Calculated properties

Calculations on an Im-3m Mo (110) contact to P4₂/nmc ZrO₂ (001), lattice match 3 with r²SCAN+rVV10 with HSE06 band edges (remark: this method failed a lab check: a barrier's change between two metals on one substrate) yield an electron injection barrier of 1.42 eV and a hole injection barrier of 4.27 eV.
Calculations on an I4/mmm MoSi₂ (001) contact to Pmc2₁ AlGaN₂ (010) [wurtzite (10-10)] with r²SCAN+rVV10 with HSE06 band edges (remark: this method failed a lab check: a barrier's change between two metals on one substrate) yield an electron injection barrier of 1.56 eV and a hole injection barrier of 2.83 eV.
Calculations on a Fm-3m Au (110) contact to Cc Ga₂S₃ (010) with r²SCAN+rVV10 with HSE06 band edges (remark: this method failed a lab check: a barrier's change between two metals on one substrate) yield an electron injection barrier of 1.49 eV and a hole injection barrier of 1.48 eV.
Calculations on an I4/mmm In (101) contact to Fd-3m ZnAl₂O₄ (100), lattice match 4 with r²SCAN+rVV10 with HSE06 band edges (remark: this method failed a lab check: a barrier's change between two metals on one substrate) yield an electron injection barrier of 2.22 eV and a hole injection barrier of 3.82 eV.
With r²SCAN+rVV10 with HSE06 band edges, we obtain for monolayer WSe2 on Tl(0001) (remark: this method failed a lab check: a barrier's change between two contacts, against spectra) an electron injection barrier of 0.397 eV and a hole injection barrier of 1.35 eV.
Calculations on a R-3m HgIn (01-12) contact to Fd-3m Si (111), lattice match 2 with r²SCAN+rVV10 with HSE06 band edges (remark: this method failed a lab check: a barrier's change between two metals on one substrate) yield an electron injection barrier of 0.563 eV and a hole injection barrier of 0.553 eV.
Calculations on a Fm-3m Cu (111) contact to Fm-3m CeO₂ (111) with r²SCAN+rVV10 with HSE06 band edges (remark: this method failed a lab check: a barrier's change between two metals on one substrate) yield an electron injection barrier of 0.764 eV and a hole injection barrier of 2.71 eV.
Calculations on a P6₃/mmc Ti (0001) contact to Pmn2₁ Cu₃AsS₄ (110) with r²SCAN+rVV10 with HSE06 band edges (remark: this method failed a lab check: a barrier's change between two metals on one substrate) yield an electron injection barrier of 0.468 eV and a hole injection barrier of 0.502 eV.
With r²SCAN+rVV10 with HSE06 band edges, we obtain for a P6₃/mmc NbSe₂ (0001) contact to Fm-3m KH (100) (remark: this method failed a lab check: a barrier's change between two metals on one substrate) an electron injection barrier of 3.96 eV and a hole injection barrier of 0.549 eV.
With r²SCAN with hybrid band edges, we obtain for GaN with an a-Al₂Zr₂O₇ overlayer (remark: a learned potential made the glass; this method failed a lab check: barrier for electrons) a ΔEc (Al₂Zr₂O₇ relative to GaN) of 1.88 eV.
With r²SCAN+rVV10 with HSE06 band edges, we obtain for a P-3m1 PtSe₂ (0001) contact to R-3m KLaTe₂ (0001), lattice match 2 (remark: this method failed a lab check: a barrier's change between two metals on one substrate) an electron injection barrier of 2.03 eV and a hole injection barrier of -0.0722 eV.
With r²SCAN+rVV10 with HSE06 band edges, we obtain for a P2₁/m Ir₄Si₅ (100) contact to R-3m RbSmO₂ (0001) (remark: this method failed a lab check: a barrier's change between two metals on one substrate; 4f levels left out) an electron injection barrier of 4.19 eV and a hole injection barrier of 0.690 eV.